Relaxed structures from a DFT study of these cases:
- H2O adsorbed on a full inhibitor layer of butanoic acid (bound by nPrCOOH + OH* → C4H7O2* + H2O; 5.0 per nm²) on amorphous HfO2 with 6.7 OH per nm²
- the reaction C4H7O2* + H2O → nPrCOOH + OH* at a full inhibitor layer of butanoic acid (bound by nPrCOOH + OH* → C4H7O2* + H2O; 5.0 per nm²) on amorphous HfO2 with 6.7 OH per nm²

They can include metastable forms and reference structures, such as a clean host or a free molecule. Learned potentials proposed many of the starting structures, and made any amorphous part.

A slab (C24H50Hf28O69), relaxed in r2SCAN+rVV10 with the first 49 atoms held:
171
Lattice="11.0452 0 0 -0.3012 10.8186 0 0 0 32.5" pbc="T T F"
H 3.936 6.808 6
O 4.147 7.473 6.655
H 0.503 1.544 7.021
H 2.618 3.776 7.005
O 1.034 0.885 7.479
O 1.971 3.436 7.627
H 6.892 8.544 7.691
O 1.544 9.102 7.869
O 9.528 8.735 8.066
Hf 3.057 7.979 8.209
H 4.377 10.627 8.22
O 2.018 6.307 8.3
O 4.565 9.685 8.312
O 6.901 8.257 8.61
Hf -0.088 9.996 8.559
O 10.165 4.413 8.75
Hf 2.333 1.742 8.914
O 4.261 1.958 8.916
Hf 1.026 4.792 8.981
H 6.879 6.044 8.958
O 9.872 0.572 9.287
O 6.962 5.309 9.578
O 7.571 2.533 9.751
Hf 8.725 8.243 9.782
O 1.72 0.124 9.932
Hf 5.617 9.168 10.042
O 1.548 3.061 10.13
Hf 8.717 4.309 10.109
O 3.958 7.954 10.117
Hf 5.618 2.347 10.356
O 9.403 6.454 10.389
O 10.53 9.066 10.431
O 5.564 0.263 10.567
Hf 8.797 1.012 10.78
O 7.66 9.826 10.836
O 0.983 5.385 10.872
O 5.046 4.194 10.951
O 6.887 7.56 10.973
O 9.74 2.813 11.216
Hf 6.206 5.764 11.69
O 1.466 8.172 11.661
Hf 0.733 10.249 11.7
Hf -0.152 6.857 11.828
Hf 0.517 3.438 11.92
O 7.726 4.499 11.956
O 4.279 2.079 12.061
O 6.846 1.814 12.203
Hf 3.387 7.977 12.179
O 5.192 9.052 12.168
O 10.001 0.184 12.214
O 1.033 1.506 12.367
O 4.171 6.123 12.376
O 10.271 5.027 12.557
O 2.814 10.174 12.569
Hf 5.199 0.315 12.692
O 9.371 8.116 12.74
Hf 4.037 3.95 12.792
Hf 7.343 8.693 12.788
O 2.078 4.066 13.243
O 6.772 6.844 13.478
Hf 7.501 3.147 13.561
O 5.786 4.297 13.612
O 6.647 10.433 13.623
O 0.417 9.923 13.682
O 0.394 6.858 13.867
Hf 10.742 1.051 13.96
O 8.832 1.704 14.207
O -0.079 3.125 14.174
O 2.919 8.141 14.271
Hf 10.263 5.127 14.527
O 4.302 0.294 14.61
Hf 10.071 8.617 14.683
Hf 2.204 10.055 14.685
O 8.328 4.688 14.773
O 6.476 1.91 14.89
O 7.918 8.696 14.882
O 3.809 3.061 14.96
O 1.531 1.198 15.145
H 5.848 4.666 15.138
Hf 1.805 3.234 15.156
Hf 7.926 0.195 15.321
O 9.61 10.527 15.329
Hf 7.484 6.614 15.395
O 9.523 6.808 15.501
Hf 1.705 6.916 15.482
O 0.84 5.002 15.72
H 5.187 8.179 15.731
O 3.391 5.908 15.774
O 0.791 8.693 15.78
Hf 4.878 1.684 15.934
O 6.117 5.027 16.043
O 5.689 7.584 16.302
O 5.783 10.602 16.551
O 2.793 9.949 16.801
O 8.191 1.667 16.945
Hf 4.698 5.926 17.148
O 2.012 3.207 17.305
O 7.641 9.871 17.419
O 6.156 2.4 17.53
O 7.91 6.652 17.532
C 6.416 10.042 17.541
C 7.426 2.419 17.602
O 3.712 1.075 17.672
O 1.4 6.897 17.656
C 2.765 10.803 17.725
H 0.233 9.784 17.8
H 8.419 4.228 17.901
H 0.534 0.703 17.977
O 3.872 4.191 18.033
C 2.775 3.579 18.228
C 8.061 3.408 18.537
O 3.455 7.063 18.506
C 0.422 10.587 18.516
C 7.322 6.628 18.643
C 2.189 6.989 18.622
H 4.621 9.589 18.588
H 9.943 2.381 18.657
O 6.139 6.206 18.804
C 5.684 9.697 18.798
C 1.904 10.537 18.925
H 7.287 3.822 19.187
H 6.038 8.728 19.15
C 9.225 2.84 19.341
H 2.149 9.544 19.311
H 9.493 10.502 19.369
H 5.919 0.916 19.499
H 10.356 4.667 19.512
H 1.626 2.514 19.649
C 2.383 3.302 19.65
H 8.276 8.221 19.581
H 2.427 0.452 19.703
C 10.53 10.482 19.709
H 9.078 6.701 19.807
C 8.088 7.166 19.82
C 5.934 10.759 19.876
H 8.859 2.04 19.992
H 1.882 4.207 20.015
C 1.593 7.003 20.009
H 7.314 0.004 20.059
H 0.902 6.155 20.066
H 0.944 7.883 20.069
H 4.085 2.103 20.156
C 9.905 3.919 20.171
H 10.683 9.551 20.263
H 10.977 0.491 20.411
H 4.272 3.798 20.54
C 3.558 2.971 20.562
H 10.691 3.504 20.805
H 9.189 4.431 20.821
H 3.255 6.111 21.033
H 4.119 10.405 21.007
C 2.597 6.978 21.149
H 6.394 7.414 21.111
H 3.25 7.852 21.076
C 7.412 7.019 21.172
C 5.2 10.438 21.17
H 7.3 5.957 21.413
H 5.504 9.469 21.572
H 5.699 0.376 21.932
H 2.398 1.857 22.022
C 3.096 2.699 21.986
H 8.294 8.799 22.041
C 8.194 7.733 22.266
H 2.583 3.569 22.406
H 9.204 7.323 22.358
C 1.903 6.943 22.503
H 3.937 2.46 22.639
H 1.267 6.058 22.596
H 1.264 7.819 22.641
H 7.705 7.641 23.238
H 2.624 6.923 23.322

A slab (C20H44Hf28O68), relaxed in r2SCAN+rVV10 with the first 49 atoms held:
160
Lattice="11.0452 0 0 -0.3012 10.8186 0 0 0 32.5" pbc="T T F"
H 3.936 6.808 6
O 4.147 7.473 6.655
H 0.503 1.544 7.021
H 2.618 3.776 7.005
O 1.034 0.885 7.479
O 1.971 3.436 7.627
H 6.892 8.544 7.691
O 1.544 9.102 7.869
O 9.528 8.735 8.066
Hf 3.057 7.979 8.209
H 4.377 10.627 8.22
O 2.018 6.307 8.3
O 4.565 9.685 8.312
O 6.901 8.257 8.61
Hf -0.088 9.996 8.559
O 10.165 4.413 8.75
Hf 2.333 1.742 8.914
O 4.261 1.958 8.916
Hf 1.026 4.792 8.981
H 6.879 6.044 8.958
O 9.872 0.572 9.287
O 6.962 5.309 9.578
O 7.571 2.533 9.751
Hf 8.725 8.243 9.782
O 1.72 0.124 9.932
Hf 5.617 9.168 10.042
O 1.548 3.061 10.13
Hf 8.717 4.309 10.109
O 3.958 7.954 10.117
Hf 5.618 2.347 10.356
O 9.403 6.454 10.389
O 10.53 9.066 10.431
O 5.564 0.263 10.567
Hf 8.797 1.012 10.78
O 7.66 9.826 10.836
O 0.983 5.385 10.872
O 5.046 4.194 10.951
O 6.887 7.56 10.973
O 9.74 2.813 11.216
Hf 6.206 5.764 11.69
O 1.466 8.172 11.661
Hf 0.733 10.249 11.7
Hf -0.152 6.857 11.828
Hf 0.517 3.438 11.92
O 7.726 4.499 11.956
O 4.279 2.079 12.061
O 6.846 1.814 12.203
Hf 3.387 7.977 12.179
O 5.192 9.052 12.168
O 10.025 0.189 12.21
O 1.054 1.514 12.361
O 4.18 6.13 12.37
O 10.271 5.035 12.559
O 2.835 10.176 12.577
Hf 5.144 0.294 12.67
Hf 4.004 3.955 12.757
O 9.366 8.129 12.761
Hf 7.336 8.681 12.793
O 2.047 4.134 13.207
O 5.786 4.261 13.548
O 6.795 6.843 13.481
Hf 7.517 3.17 13.564
O 6.628 10.452 13.583
O 0.45 9.935 13.688
O 0.396 6.876 13.88
Hf 10.787 1.057 13.959
O 8.849 1.697 14.186
O -0.071 3.133 14.176
O 2.941 8.125 14.27
Hf 10.248 5.165 14.535
O 4.34 0.348 14.629
Hf 10.101 8.613 14.699
Hf 2.236 10.066 14.706
O 3.801 3.038 14.761
O 8.337 4.681 14.755
H 5.828 4.727 14.938
O 7.891 8.756 14.938
O 1.569 1.216 15.116
Hf 1.812 3.289 15.123
Hf 7.939 0.183 15.213
O 6.651 1.986 15.192
O 9.626 10.539 15.321
Hf 7.433 6.631 15.448
O 9.494 6.837 15.51
Hf 1.774 6.889 15.482
O 0.801 5.021 15.743
O 6.091 5.084 15.85
O 3.326 5.644 15.772
O 0.822 8.686 15.768
Hf 4.864 1.845 15.905
O 5.697 7.38 16.442
H 5.389 8.287 16.542
O 5.884 10.524 16.61
O 2.804 9.965 16.818
O 2.086 3.117 17.193
Hf 4.655 5.558 17.182
O 5.025 3.396 17.403
O 8.119 0.212 17.486
H 10.591 3.343 17.562
O 7.955 6.397 17.583
O 1.56 7.008 17.646
C 6.655 10.568 17.639
C 3.193 0.003 17.728
O 3.942 1.026 17.653
H 0.582 0.515 17.921
H 0.471 9.602 17.962
H 4.586 3.073 18.197
C 2.092 3.815 18.258
H 10.532 4.926 18.308
O 3.687 7.177 18.275
C 10.62 3.858 18.527
C 2.444 7.147 18.528
O 3.005 4.622 18.555
C 0.572 10.502 18.573
C 7.327 6.276 18.67
O 6.164 5.799 18.78
H 8.501 3.649 18.912
H 5.104 9.887 18.907
C 6.189 10.006 18.947
H 6.604 8.992 18.991
C 2.047 10.669 18.96
C 0.931 3.58 19.191
H 6.58 1.963 19.282
C 9.451 3.376 19.376
H 9.66 10.345 19.446
H 9.467 2.288 19.478
H 0.967 2.521 19.473
H 2.394 9.786 19.506
H 2.503 0.718 19.605
H 8.516 7.712 19.654
C 10.694 10.448 19.78
C 8.046 6.756 19.91
C 1.985 7.252 19.958
H 1.233 8.043 20.014
H 1.058 4.173 20.098
H 8.884 6.07 20.075
C 6.932 0.006 20.157
H 8.021 0.089 20.153
H 5.215 1.331 20.207
C 6.307 1.395 20.175
H 1.435 6.326 20.157
H 0.017 0.536 20.388
H 9.475 3.806 20.382
H -0.121 9.602 20.435
H 3.666 8.342 20.736
H 3.801 6.611 20.889
H 6.319 7.503 20.941
H 6.64 1.967 21.042
C 3.094 7.44 20.978
H 6.358 10.275 21.063
C 7.191 6.878 21.16
H 6.792 5.896 21.426
H 8.359 8.464 22.069
C 7.983 7.469 22.32
C 2.547 7.53 22.396
H 1.854 8.369 22.5
H 8.847 6.846 22.565
H 2.003 6.621 22.664
H 3.347 7.665 23.125
H 7.372 7.559 23.22
